Calculated properties

At the HSE06 on r2SCAN geometries level, a Zn atom (with a share of the trapped electrons; neighbours O at 1.85, 2.08 and 2.13 Å; nearest metal In at 2.53 Å; 4.87 Å from the defect) at interstitial H (charge -1; as a hydroxyl; nearest metals Zn at 2.1 Å, Ga at 2.3 Å, Ga at 2.5 Å, In at 2.9 Å and In at 3.2 Å) in amorphous InGaZnO4 generated with a cooling rate of 270 K/ps (remark: such values missed their lab check; a learned potential made the glass; metals trap two of the electrons, and in HSE06 such forms are almost never as stable as charge +1; includes a lasting rearrangement of the glass) shows a ⁶⁷Zn quadrupolar coupling constant C_Q of -30.3 MHz and a η (EFG) of 0.45.